Simulation summary

We ran r2SCAN+U on CoKO2 in P4/nmm, #129 and found that its D_calc is 3.78 g cm⁻³ and its energy relative to competing phases is -30 meV atom⁻¹. In the lab, it shows a density of 3.65 g/cm³ (tetragonal, powder, directly measured, not X-ray density).